When In32Sn7TeS32 (space group P1) is calculated with HSEsol, the calculated band gap is 0.7 eV.
When LiHg2AlO4 (space group P2/c) is calculated with HSE06, the calculated band gap is 3.3 eV.
When NaTaTeO6 (space group P312) is calculated with HSE06, the calculated band gap is 4.1 eV.
When Sr2[B(OH)4](PO4) (space group I-4) is calculated with HSE06, the calculated band gap is 7.5 eV.
We ran r2SCAN on Pr4Ni25 (space group P63/mmc) (remark: 4f levels left out) and found that its calculated band gap is 0.0 eV.
When W6TeI10 (space group R32) is calculated with HSE06, the calculated band gap is 2.4 eV.
As measured, SiC (phase not stated) has a band gap of 3.25 eV. When SiC (space group P63) is calculated with HSE06, the calculated band gap is 3.3 eV.
We ran HSE06 on Ca3PN (space group Pnma) and found that its calculated band gap is 2.1 eV.